Relaxed structures from a DFT study of Ti substituting for Ru at the coincidence interface of RuAl(110) with Ta-terminated WC-type TaN(0001)

They can include metastable forms and reference structures, such as a clean host or a free molecule. Learned potentials proposed many of the starting structures, and made any amorphous part.

A periodic cell (Al72N60Ru71Ta80Ti), relaxed in r2SCAN with the first 64 atoms held:
284
Lattice="5.9655 8.4365 0 -11.931 8.4365 0 0.6049 -0.4314 24.0188" pbc="T T T"
Ru -0.198 3.877 0.05
Ru 2.674 3.873 0.046
Ru -9.371 7.977 0.029
Ru 2.785 8.096 0.05
Ru 5.657 8.091 0.046
Ru -6.388 12.195 0.029
Ru -3.021 3.96 0.136
Ru -6.536 7.944 0.085
Ru -0.039 8.178 0.136
Ru -3.553 12.163 0.085
Al -7.869 5.762 0.229
Al -4.887 9.981 0.229
Al 1.196 1.733 0.281
Al -4.742 5.963 0.293
Al 4.179 5.951 0.281
Al -1.648 6.105 0.28
Al -1.759 10.181 0.293
Al 1.334 10.323 0.28
Al -1.744 1.773 0.514
Al 1.239 5.992 0.514
Al -7.832 10.123 0.498
Al -4.849 14.341 0.498
N -7.121 5.087 20.329
N -4.138 9.305 20.329
N 0.288 2.91 20.411
N 2.993 4.179 20.408
N -2.124 4.574 20.388
N 0.577 5.854 20.417
N -4.454 6.329 20.361
N -9.497 6.762 20.38
N 3.271 7.128 20.411
N -1.829 7.568 20.38
N -6.803 8.029 20.374
N 5.976 8.397 20.408
N 0.858 8.792 20.388
N -9.223 9.69 20.395
N 3.56 10.072 20.417
N -1.472 10.547 20.361
N -6.514 10.981 20.38
N 1.154 11.786 20.38
N -3.82 12.247 20.374
N -6.24 13.908 20.395
Ta -5.48 4.962 21.841
Ta -7.744 6.663 21.811
Ta -5.074 7.925 21.828
Ta -2.498 9.18 21.841
Ta -4.761 10.881 21.811
Ta -2.091 12.143 21.828
Ta -0.699 1.495 21.908
Ta 2.005 2.802 21.868
Ta -3.192 3.158 21.86
Ta -0.463 4.375 21.855
Ta 2.284 5.713 21.908
Ta -2.798 6.119 21.855
Ta 4.987 7.02 21.868
Ta -0.21 7.376 21.86
Ta -10.173 8.265 21.854
Ta 2.52 8.593 21.855
Ta -7.499 9.578 21.879
Ta 0.185 10.337 21.855
Ta -7.19 12.484 21.854
Ta -4.517 13.796 21.879
Ru -2.602 7.623 24.012
Ru 0.381 11.841 24.012
Al -4.738 3.882 2.284
Al 1.22 3.881 2.345
Ru -6.283 5.93 2.282
Ru -3.246 5.98 2.318
Al -10.759 8.019 2.337
Al -4.782 8.023 2.267
Al -1.749 8.101 2.289
Ru -6.26 10.118 2.334
Ru -3.295 10.146 2.28
Ru -0.259 10.196 2.319
Al -7.78 12.237 2.326
Al -4.81 12.246 2.333
Al -1.794 12.242 2.264
Ru -3.278 14.341 2.334
Ru -0.246 1.742 2.407
Al -1.747 3.866 2.354
Ru -0.292 5.989 2.381
Ru 2.739 5.965 2.413
Al -7.814 8.034 2.36
Al 1.259 8.079 2.39
Al 4.197 8.097 2.361
Ru -9.308 10.16 2.392
Ru 2.692 10.2 2.385
Ru -6.323 14.379 2.389
Ru -3.277 3.853 4.445
Ru -0.339 3.857 4.407
Al -4.769 5.947 4.434
Ru -6.257 8.038 4.412
Ru -9.254 8.054 4.439
Ru -3.272 8.053 4.403
Al -4.76 10.143 4.446
Al -1.781 10.159 4.433
Ru -6.235 12.264 4.377
Ru -3.261 12.256 4.405
Ru -0.288 12.272 4.408
Al -1.787 1.73 4.514
Al 1.189 1.737 4.538
Ru 2.692 3.845 4.457
Al -7.748 5.934 4.451
Al -1.788 5.972 4.506
Al 1.199 5.954 4.512
Al 4.177 5.954 4.544
Ru -0.28 8.071 4.454
Ru 2.688 8.064 4.489
Ru 5.673 8.06 4.463
Al -7.748 10.158 4.466
Al 1.2 10.178 4.507
Al -4.761 14.38 4.465
Al 1.04 3.836 6.381
Al -7.592 12.274 6.399
Al -4.768 3.824 6.548
Al -4.761 8.037 6.521
Al -1.789 8.046 6.543
Al -7.756 8.061 6.5
Al -4.759 12.265 6.482
Al -1.787 12.261 6.528
Ru -0.309 1.736 6.619
Al -1.792 3.85 6.589
Ru -6.265 5.929 6.554
Ru -3.287 5.933 6.591
Ru -0.288 5.967 6.631
Al -10.712 8.08 6.554
Al 1.199 8.061 6.617
Al 4.175 8.053 6.576
Ru -6.249 10.142 6.563
Ru -3.281 10.15 6.55
Ru -0.302 10.156 6.589
Ru 2.693 10.173 6.627
Ru -6.232 14.4 6.585
Ru -3.271 14.377 6.563
Ru -9.221 10.308 6.688
Ru 2.678 5.808 6.763
Ti 2.643 3.904 8.427
Al -4.827 5.908 8.65
Ru -9.187 8.05 8.636
Ru -6.296 8.017 8.626
Al -1.872 10.159 8.645
Ru -6.281 12.271 8.622
Ru -3.346 12.265 8.631
Al 1.208 1.654 8.691
Ru -3.285 3.833 8.742
Ru -0.132 3.877 8.708
Al -7.764 5.901 8.673
Al -1.785 5.922 8.749
Al 4.325 6.045 8.719
Ru -3.278 8.006 8.667
Ru 2.721 8.093 8.729
Ru 5.685 8.095 8.679
Al -7.666 10.115 8.724
Al -4.779 10.123 8.675
Al 1.196 10.147 8.748
Ru -0.296 12.225 8.674
Al -4.743 14.409 8.689
Al -1.752 1.782 8.767
Al 1.129 6.117 8.818
Ru -0.345 8.101 8.751
Al -4.83 8.007 10.518
Al -10.684 8.082 10.545
Al -1.864 12.239 10.516
Al -7.718 12.309 10.553
Al -1.737 3.857 10.729
Al -7.733 8.05 10.745
Al -4.773 12.277 10.735
Al -4.881 3.652 10.788
Al 1.316 4.006 10.832
Al -1.917 7.878 10.795
Al 1.209 8.103 10.753
Al 4.314 8.211 10.777
Ru -0.033 1.852 10.923
Ru -3.542 5.833 10.93
Ru 2.921 6.046 10.899
Ru -0.582 10.071 10.934
Ru -6.38 5.86 10.991
Ru -0.241 5.959 11.045
Ru -3.405 10.087 10.992
Ru -9.14 10.206 10.973
Ru -6.262 10.191 10.984
Ru 2.765 10.166 11.046
Ru -6.166 14.415 10.997
Ru -3.285 14.411 10.98
Ta -0.802 1.467 13.219
Ta 1.927 2.688 13.218
Ta -3.086 3.27 13.21
Ta -0.411 4.424 13.215
Ta -5.353 4.973 13.222
Ta 2.185 5.693 13.216
Ta -2.683 6.229 13.211
Ta -7.786 6.587 13.183
Ta 4.905 6.913 13.217
Ta -0.108 7.484 13.215
Ta -5.109 7.898 13.152
Ta -10.25 8.251 13.161
Ta 2.571 8.651 13.214
Ta -2.372 9.194 13.227
Ta -7.542 9.561 13.18
Ta 0.3 10.445 13.208
Ta -4.801 10.807 13.185
Ta -2.124 12.115 13.153
Ta -7.262 12.472 13.16
Ta -4.559 13.778 13.181
N -7.106 5.081 14.649
N -6.833 8.015 14.64
N -6.549 10.939 14.641
N -3.85 12.233 14.641
N -3.566 15.156 14.642
N 0.262 2.883 14.683
N -4.732 3.392 14.71
N 2.962 4.17 14.657
N -2.068 4.63 14.695
N 0.556 5.871 14.687
N -4.414 6.342 14.657
N 3.244 7.102 14.686
N -1.751 7.611 14.713
N 5.946 8.388 14.659
N 0.916 8.849 14.696
N -4.125 9.301 14.65
N -9.255 9.666 14.654
N 3.54 10.09 14.688
N -1.429 10.56 14.658
N -6.273 13.886 14.653
Ta -0.706 1.502 16.103
Ta 1.981 2.776 16.092
Ta -3.07 3.218 16.103
Ta -0.399 4.462 16.104
Ta -5.442 4.927 16.087
Ta 2.277 5.721 16.102
Ta -2.76 6.184 16.096
Ta -7.835 6.609 16.066
Ta 4.963 6.994 16.092
Ta -0.087 7.436 16.105
Ta -5.143 7.882 16.057
Ta -10.242 8.265 16.067
Ta 2.584 8.681 16.105
Ta -2.46 9.146 16.089
Ta -7.547 9.546 16.072
Ta 0.223 10.403 16.096
Ta -4.853 10.828 16.067
Ta -2.16 12.101 16.057
Ta -7.26 12.484 16.067
Ta -4.564 13.764 16.072
N 0.294 2.911 17.544
N 2.986 4.186 17.535
N -2.083 4.614 17.54
N -7.141 5.062 17.505
N 0.597 5.868 17.545
N -4.456 6.33 17.516
N -9.534 6.738 17.513
N 3.277 7.129 17.544
N -1.779 7.58 17.533
N -6.838 8.018 17.507
N 5.969 8.404 17.536
N 0.899 8.832 17.54
N -4.158 9.28 17.505
N -9.236 9.677 17.524
N 3.58 10.086 17.545
N -1.473 10.549 17.517
N -6.552 10.956 17.513
N 1.204 11.798 17.532
N -3.855 12.236 17.507
N -6.254 13.895 17.524
Ta -7.831 6.616 18.941
Ta -5.145 7.881 18.943
Ta -4.848 10.835 18.941
Ta -2.162 12.1 18.943
Ta -0.701 1.506 18.998
Ta 1.992 2.782 18.978
Ta -3.088 3.195 18.978
Ta -0.405 4.46 18.984
Ta -5.451 4.92 18.954
Ta 2.282 5.724 18.998
Ta -2.779 6.163 18.967
Ta 4.975 7 18.978
Ta -0.106 7.413 18.979
Ta -10.228 8.283 18.966
Ta 2.578 8.678 18.984
Ta -2.468 9.138 18.955
Ta -7.534 9.562 18.969
Ta 0.203 10.381 18.967
Ta -7.246 12.502 18.966
Ta -4.551 13.78 18.969

A slab (Al72N60Ru71Ta80Ti), relaxed in r2SCAN with the first 64 atoms held:
284
Lattice="5.9655 8.4365 0 -11.931 8.4365 0 0 0 34.61" pbc="T T F"
N -7.121 5.087 13.635
N -4.138 9.305 13.635
N 0.288 2.91 13.717
N -2.124 4.574 13.695
N 0.577 5.854 13.723
N -4.454 6.329 13.667
N -9.497 6.762 13.686
N 3.271 7.128 13.717
N -1.829 7.568 13.686
N -6.803 8.029 13.68
N 0.858 8.792 13.695
N -9.223 9.69 13.701
N 3.56 10.072 13.723
N -1.472 10.547 13.667
N -6.514 10.981 13.686
N 1.154 11.786 13.686
N -3.82 12.247 13.68
N -8.938 12.615 13.714
N -6.24 13.908 13.701
N -5.955 16.833 13.714
Ta -5.48 4.962 15.148
Ta -7.744 6.663 15.117
Ta -5.074 7.925 15.134
Ta -2.498 9.18 15.148
Ta -4.761 10.881 15.117
Ta -2.091 12.143 15.134
Ta -0.699 1.495 15.214
Ta -3.192 3.158 15.166
Ta -0.463 4.375 15.161
Ta 2.284 5.713 15.214
Ta -2.798 6.119 15.161
Ta -0.21 7.376 15.166
Ta -10.173 8.265 15.16
Ta 2.52 8.593 15.161
Ta -7.499 9.578 15.185
Ta 0.185 10.337 15.161
Ta -9.926 11.238 15.174
Ta -7.19 12.484 15.16
Ta -4.517 13.796 15.185
Ta -6.944 15.456 15.174
Ru -2.602 7.623 17.318
Ru 0.381 11.841 17.318
Ru 0.407 3.446 17.375
Ru -8.766 7.546 17.354
Ru -5.931 7.513 17.41
Ru 3.39 7.664 17.375
Ru -2.948 11.731 17.41
Ru -5.783 11.764 17.354
Ru -8.652 11.877 17.371
Ru -5.669 16.095 17.371
Ru -2.416 3.528 17.461
Ru 0.566 7.746 17.461
Al -7.264 5.331 17.554
Al -4.137 5.532 17.618
Al -1.043 5.674 17.604
Al -4.282 9.549 17.554
Al -10.13 9.738 17.606
Al -1.155 9.75 17.618
Al 1.939 9.892 17.604
Al -7.148 13.956 17.606
Al -1.139 1.342 17.839
Al 1.844 5.56 17.839
Al -7.227 9.692 17.823
Al -4.244 13.91 17.823
Ta -0.691 1.522 6.522
Ta -3.074 3.207 6.514
Ta -0.391 4.473 6.52
Ta -5.459 4.899 6.502
Ta 2.291 5.741 6.522
Ta -2.775 6.161 6.508
Ta -7.848 6.593 6.503
Ta -0.091 7.425 6.514
Ta -5.162 7.855 6.5
Ta -10.237 8.279 6.515
Ta 2.591 8.691 6.52
Ta -2.476 9.117 6.502
Ta -7.552 9.546 6.509
Ta 0.208 10.379 6.508
Ta -4.865 10.811 6.503
Ta -9.939 11.228 6.521
Ta -2.179 12.074 6.5
Ta -7.254 12.497 6.515
Ta -4.569 13.764 6.509
Ta -6.956 15.446 6.521
N 0.303 2.928 7.991
N -2.081 4.613 7.983
N 0.602 5.879 7.989
N -4.464 6.308 7.97
N 3.286 7.146 7.991
N -1.781 7.569 7.976
N -6.851 8.002 7.971
N 0.902 8.832 7.983
N -4.166 9.265 7.968
N -9.24 9.685 7.984
N 3.585 10.097 7.989
N -1.481 10.527 7.97
N -6.555 10.953 7.977
N 1.202 11.788 7.976
N -3.868 12.22 7.971
N -8.943 12.634 7.989
N -1.183 13.483 7.968
N -6.258 13.903 7.984
N -3.572 15.171 7.977
N -5.961 16.852 7.989
Ta -0.691 1.524 9.401
Ta -3.075 3.209 9.39
Ta -0.392 4.474 9.397
Ta -5.456 4.905 9.374
Ta 2.292 5.742 9.401
Ta -2.774 6.166 9.381
Ta -7.841 6.6 9.374
Ta -0.092 7.428 9.39
Ta -5.157 7.863 9.372
Ta -10.232 8.282 9.391
Ta 2.591 8.692 9.397
Ta -2.473 9.124 9.374
Ta -7.545 9.551 9.384
Ta 0.209 10.384 9.381
Ta -4.859 10.818 9.374
Ta -9.936 11.23 9.397
Ta -2.174 12.081 9.372
Ta -7.249 12.5 9.391
Ta -4.562 13.769 9.384
Ta -6.953 15.448 9.397
N 0.299 2.922 10.847
N -2.086 4.61 10.835
N -7.142 5.055 10.812
N 0.6 5.873 10.844
N -4.462 6.313 10.817
N 3.282 7.14 10.847
N -1.784 7.57 10.825
N -6.844 8.014 10.819
N 0.896 8.828 10.835
N -4.16 9.273 10.811
N -9.232 9.688 10.838
N 3.583 10.091 10.844
N -1.479 10.532 10.817
N -6.551 10.957 10.828
N 1.199 11.788 10.825
N -3.861 12.232 10.819
N -8.943 12.635 10.845
N -6.249 13.906 10.838
N -3.568 15.175 10.828
N -5.96 16.853 10.845
Ta -7.831 6.614 12.25
Ta -4.848 10.832 12.25
Ta -0.7 1.511 12.303
Ta -3.09 3.194 12.278
Ta -0.406 4.463 12.286
Ta -5.453 4.913 12.256
Ta 2.282 5.729 12.303
Ta -2.782 6.158 12.267
Ta -0.107 7.413 12.278
Ta -5.145 7.876 12.25
Ta -10.227 8.287 12.277
Ta 2.577 8.681 12.286
Ta -2.47 9.131 12.256
Ta -7.533 9.563 12.28
Ta 0.201 10.377 12.267
Ta -9.938 11.224 12.286
Ta -2.163 12.094 12.25
Ta -7.244 12.505 12.277
Ta -4.55 13.781 12.28
Ta -6.955 15.442 12.286
Al -4.144 3.45 19.602
Ru -5.681 5.507 19.606
Ru -2.641 5.543 19.637
Al -4.173 7.595 19.599
Al -1.155 7.669 19.608
Ru -2.699 9.726 19.605
Ru 0.341 9.76 19.636
Al -1.188 11.812 19.601
Ru 0.362 1.297 19.73
Al -1.108 3.43 19.717
Al 1.812 3.441 19.683
Ru 3.342 5.517 19.731
Ru 0.318 5.559 19.703
Al -10.144 7.587 19.67
Al -7.218 7.598 19.695
Al 1.871 7.649 19.715
Al 4.798 7.66 19.681
Ru -8.699 9.73 19.717
Ru -5.661 9.685 19.664
Ru 3.303 9.776 19.704
Al -7.154 11.806 19.664
Al -4.235 11.818 19.697
Ru -2.678 13.902 19.663
Ru -5.714 13.951 19.715
Al -4.167 5.524 21.74
Ru -2.664 7.632 21.738
Al -1.182 9.74 21.74
Ru 0.318 11.849 21.745
Al -1.159 1.315 21.827
Ru -2.684 3.419 21.758
Ru 0.325 3.424 21.808
Al -7.144 5.502 21.774
Al -1.18 5.523 21.808
Al 1.811 5.528 21.825
Ru -8.654 7.608 21.788
Ru -5.656 7.612 21.754
Ru 0.309 7.64 21.766
Ru 3.309 7.641 21.803
Al -7.15 9.715 21.791
Al -4.16 9.722 21.773
Al 1.794 9.742 21.798
Ru -8.624 11.839 21.782
Ru -5.67 11.826 21.794
Ru -2.673 11.83 21.756
Al -4.17 13.934 21.792
Ru -5.651 16.054 21.793
Al -10.14 9.739 21.864
Al -7.145 13.955 21.853
Al -4.155 3.402 23.891
Al -1.226 3.415 23.859
Al 1.852 3.411 23.876
Ru -5.651 5.508 23.882
Ru -2.691 5.521 23.882
Ru 3.3 5.526 23.924
Al -10.132 7.632 23.907
Al -7.136 7.618 23.872
Al -4.167 7.625 23.854
Al -1.183 7.616 23.873
Al 1.791 7.625 23.893
Al 4.8 7.635 23.912
Ru -8.62 9.727 23.913
Ru -5.652 9.733 23.896
Ru -2.666 9.731 23.879
Ru 0.297 9.736 23.889
Ru 3.286 9.736 23.903
Al -7.161 11.846 23.924
Al -4.155 11.837 23.878
Al -1.182 11.842 23.859
Ru -5.642 13.948 23.92
Ru -2.672 13.947 23.893
Ru 0.311 1.352 23.989
Ru 0.311 5.479 23.959
Al -1.28 1.218 26.014
Ru -2.611 3.406 26.034
Al -7.132 5.497 25.99
Al -4.168 5.509 25.988
Al -1.288 5.606 25.982
Al 1.884 5.593 26.012
Ru -8.602 7.581 25.991
Ru -5.65 7.62 25.971
Ru 0.296 7.608 25.998
Ru 3.289 7.624 26.002
Ru -2.702 7.661 25.973
Al -10.013 9.638 26.009
Al -7.137 9.736 26.006
Al -4.17 9.747 25.991
Al -1.177 9.732 25.989
Al 1.783 9.732 26.001
Ru -5.637 11.842 25.988
Ru -2.668 11.839 25.98
Ru 0.297 11.838 25.97
Al -4.164 13.95 26.008
Al -7.126 13.953 26.024
Ru -5.642 16.081 26.018
Ru -8.701 11.846 26.053
Ti 0.309 3.401 26.313
Ru 0.323 1.613 27.973
Ru 0.289 5.198 27.968
Al -4.227 3.376 28.077
Ru -5.658 5.513 28.087
Ru -2.742 5.521 28.106
Ru 3.367 5.577 28.13
Al -1.189 7.546 28.058
Al 1.737 7.538 28.082
Al -7.117 7.613 28.082
Al -4.18 7.635 28.074
Al -10.119 7.697 28.074
Al 4.839 7.705 28.089
Ru -8.565 9.724 28.127
Ru -5.639 9.732 28.096
Ru -2.656 9.714 28.081
Ru 0.272 9.691 28.102
Ru 3.208 9.67 28.123
Al -4.146 11.839 28.075
Al -1.187 11.846 28.068
Al -7.083 11.871 28.094
Ru -5.615 13.99 28.121
Ru -2.675 13.967 28.09
Al -1.49 3.373 28.406
Al 2.103 3.434 28.415

A slab (Al72N60Ru71Ta80Ti), relaxed in r2SCAN with the first 64 atoms held:
284
Lattice="5.9655 8.4365 0 -11.931 8.4365 0 0 0 34.61" pbc="T T F"
N -7.121 5.087 13.635
N -4.138 9.305 13.635
N 0.288 2.91 13.717
N -2.124 4.574 13.695
N 0.577 5.854 13.723
N -4.454 6.329 13.667
N -9.497 6.762 13.686
N 3.271 7.128 13.717
N -1.829 7.568 13.686
N -6.803 8.029 13.68
N 0.858 8.792 13.695
N -9.223 9.69 13.701
N 3.56 10.072 13.723
N -1.472 10.547 13.667
N -6.514 10.981 13.686
N 1.154 11.786 13.686
N -3.82 12.247 13.68
N -8.938 12.615 13.714
N -6.24 13.908 13.701
N -5.955 16.833 13.714
Ta -5.48 4.962 15.148
Ta -7.744 6.663 15.117
Ta -5.074 7.925 15.134
Ta -2.498 9.18 15.148
Ta -4.761 10.881 15.117
Ta -2.091 12.143 15.134
Ta -0.699 1.495 15.214
Ta -3.192 3.158 15.166
Ta -0.463 4.375 15.161
Ta 2.284 5.713 15.214
Ta -2.798 6.119 15.161
Ta -0.21 7.376 15.166
Ta -10.173 8.265 15.16
Ta 2.52 8.593 15.161
Ta -7.499 9.578 15.185
Ta 0.185 10.337 15.161
Ta -9.926 11.238 15.174
Ta -7.19 12.484 15.16
Ta -4.517 13.796 15.185
Ta -6.944 15.456 15.174
Ru -2.602 7.623 17.318
Ru 0.381 11.841 17.318
Ru 0.407 3.446 17.375
Ru -8.766 7.546 17.354
Ru -5.931 7.513 17.41
Ru 3.39 7.664 17.375
Ru -2.948 11.731 17.41
Ru -5.783 11.764 17.354
Ru -8.652 11.877 17.371
Ru -5.669 16.095 17.371
Ru -2.416 3.528 17.461
Ru 0.566 7.746 17.461
Al -7.264 5.331 17.554
Al -4.137 5.532 17.618
Al -1.043 5.674 17.604
Al -4.282 9.549 17.554
Al -10.13 9.738 17.606
Al -1.155 9.75 17.618
Al 1.939 9.892 17.604
Al -7.148 13.956 17.606
Al -1.139 1.342 17.839
Al 1.844 5.56 17.839
Al -7.227 9.692 17.823
Al -4.244 13.91 17.823
Ta -0.691 1.522 6.522
Ta -3.074 3.207 6.514
Ta -0.391 4.473 6.52
Ta -5.459 4.899 6.502
Ta 2.292 5.741 6.522
Ta -2.775 6.161 6.507
Ta -7.848 6.593 6.503
Ta -0.091 7.425 6.514
Ta -5.162 7.855 6.5
Ta -10.237 8.279 6.515
Ta 2.591 8.691 6.52
Ta -2.476 9.117 6.502
Ta -7.552 9.546 6.509
Ta 0.208 10.379 6.508
Ta -4.865 10.811 6.503
Ta -9.939 11.228 6.521
Ta -2.179 12.074 6.5
Ta -7.254 12.497 6.515
Ta -4.569 13.764 6.509
Ta -6.956 15.446 6.521
N 0.303 2.928 7.991
N -2.081 4.614 7.983
N 0.602 5.879 7.989
N -4.464 6.308 7.97
N 3.286 7.146 7.991
N -1.781 7.57 7.976
N -6.851 8.002 7.971
N 0.902 8.832 7.983
N -4.166 9.265 7.968
N -9.24 9.685 7.984
N 3.585 10.097 7.989
N -1.481 10.527 7.97
N -6.555 10.953 7.977
N 1.202 11.788 7.976
N -3.868 12.22 7.971
N -8.943 12.634 7.989
N -1.183 13.483 7.968
N -6.258 13.903 7.984
N -3.572 15.171 7.977
N -5.961 16.852 7.989
Ta -0.691 1.524 9.401
Ta -3.075 3.209 9.39
Ta -0.392 4.474 9.397
Ta -5.456 4.905 9.374
Ta 2.292 5.742 9.401
Ta -2.774 6.166 9.381
Ta -7.841 6.6 9.374
Ta -0.092 7.428 9.39
Ta -5.157 7.863 9.372
Ta -10.232 8.282 9.391
Ta 2.591 8.692 9.397
Ta -2.473 9.124 9.374
Ta -7.545 9.551 9.384
Ta 0.209 10.384 9.381
Ta -4.859 10.818 9.374
Ta -9.936 11.23 9.397
Ta -2.174 12.081 9.372
Ta -7.249 12.5 9.391
Ta -4.562 13.769 9.384
Ta -6.953 15.448 9.397
N 0.299 2.922 10.847
N -2.086 4.61 10.835
N -7.142 5.055 10.811
N 0.6 5.873 10.844
N -4.462 6.313 10.817
N 3.282 7.14 10.847
N -1.784 7.57 10.825
N -6.844 8.014 10.819
N 0.896 8.828 10.835
N -4.16 9.273 10.811
N -9.232 9.688 10.838
N 3.583 10.091 10.844
N -1.479 10.532 10.817
N -6.551 10.957 10.828
N 1.199 11.788 10.825
N -3.861 12.232 10.819
N -8.943 12.635 10.845
N -6.249 13.906 10.838
N -3.568 15.175 10.827
N -5.96 16.853 10.845
Ta -7.831 6.614 12.25
Ta -4.848 10.832 12.25
Ta -0.7 1.511 12.303
Ta -3.09 3.194 12.278
Ta -0.406 4.463 12.286
Ta -5.453 4.913 12.256
Ta 2.282 5.729 12.303
Ta -2.781 6.159 12.267
Ta -0.107 7.413 12.278
Ta -5.145 7.876 12.25
Ta -10.227 8.287 12.277
Ta 2.577 8.681 12.286
Ta -2.47 9.131 12.256
Ta -7.533 9.563 12.28
Ta 0.201 10.377 12.267
Ta -9.938 11.224 12.286
Ta -2.162 12.094 12.25
Ta -7.244 12.506 12.277
Ta -4.55 13.781 12.28
Ta -6.955 15.442 12.286
Al -4.134 3.45 19.616
Ru -5.677 5.506 19.607
Ru -2.641 5.546 19.63
Al -4.171 7.597 19.606
Al -1.158 7.67 19.616
Ru -2.696 9.727 19.605
Ru 0.341 9.764 19.637
Al -1.192 11.814 19.604
Ru 0.363 1.303 19.727
Al -1.118 3.43 19.72
Al 1.817 3.443 19.68
Ru 3.349 5.523 19.726
Ru 0.317 5.558 19.703
Al -10.144 7.587 19.669
Al -7.213 7.597 19.699
Al 1.868 7.65 19.72
Al 4.8 7.662 19.681
Ru -8.698 9.728 19.717
Ru -5.662 9.684 19.663
Ru 3.299 9.774 19.702
Al -7.16 11.804 19.671
Al -4.23 11.815 19.699
Ru -5.715 13.947 19.718
Ru -2.682 13.9 19.662
Al -4.148 5.522 21.74
Al -1.175 9.741 21.749
Ru 0.317 11.855 21.745
Al -1.163 1.315 21.811
Ru -2.673 3.41 21.784
Ru 0.323 3.429 21.806
Al -7.166 5.502 21.75
Al -1.202 5.53 21.794
Al 1.842 5.533 21.79
Ru -8.653 7.613 21.789
Ru -5.652 7.61 21.765
Ru -2.666 7.642 21.752
Ru 0.308 7.635 21.777
Ru 3.313 7.647 21.805
Al -7.143 9.717 21.792
Al -4.162 9.722 21.771
Al 1.791 9.748 21.805
Ru -8.631 11.836 21.795
Ru -5.667 11.831 21.79
Ru -2.674 11.829 21.763
Al -4.169 13.935 21.798
Ru -5.652 16.053 21.796
Al -10.141 9.736 21.852
Al -7.148 13.954 21.857
Ru -5.689 5.516 23.829
Ru 0.294 1.302 23.931
Al -4.159 3.414 23.896
Al -1.187 3.426 23.915
Al 1.808 3.399 23.91
Ru -2.677 5.521 23.901
Ru 0.354 5.529 23.852
Ru 3.294 5.518 23.935
Al -10.133 7.628 23.905
Al -7.145 7.63 23.884
Al -4.152 7.619 23.887
Al -1.195 7.626 23.897
Al 1.81 7.648 23.899
Al 4.79 7.627 23.917
Ru -8.63 9.731 23.903
Ru -5.639 9.731 23.898
Ru -2.673 9.729 23.887
Ru 0.303 9.739 23.903
Ru 3.302 9.754 23.915
Al -7.145 11.839 23.905
Al -4.16 11.839 23.891
Al -1.182 11.836 23.874
Ru -5.646 13.949 23.934
Ru -2.676 13.951 23.902
Al -4.302 5.517 25.832
Al -1.046 5.531 25.841
Al -1.192 1.303 26.046
Ru 0.311 3.398 26.013
Al -7.138 5.512 25.998
Al 1.791 5.525 26.025
Ru -8.627 7.621 25.988
Ru -5.656 7.64 25.992
Ru 0.308 7.649 25.992
Ru 3.293 7.632 25.998
Al -10.114 9.731 25.996
Al -7.151 9.741 25.985
Al -4.153 9.734 26.019
Al -1.206 9.725 26.013
Al 1.823 9.749 26.021
Ru -8.641 11.848 25.999
Ru -5.655 11.844 25.996
Ru -2.669 11.84 25.98
Ru 0.312 11.83 25.985
Al -4.147 13.948 26.034
Al -7.151 13.959 26.044
Ru -5.646 16.062 26.007
Ru -2.662 3.569 26.204
Ru -2.687 7.483 26.177
Ti -2.676 5.505 27.95
Ru 0.397 1.213 28.116
Al -4.272 3.276 28.142
Al 1.796 3.42 28.092
Ru -5.495 5.522 28.077
Ru 0.145 5.509 28.092
Ru 3.254 5.535 28.128
Al -10.07 7.57 28.082
Al -7.131 7.611 28.078
Al 1.774 7.613 28.09
Al 4.783 7.615 28.097
Al -1.093 7.746 28.131
Al -4.298 7.802 28.143
Ru -8.629 9.734 28.095
Ru 0.303 9.73 28.116
Ru 3.289 9.705 28.132
Ru -5.73 9.814 28.101
Ru -2.674 9.766 28.118
Al -7.188 11.902 28.083
Al -4.155 11.855 28.083
Al -1.158 11.853 28.079
Ru -2.625 13.933 28.115
Ru -5.647 13.953 28.118
Al -1.04 3.221 28.166
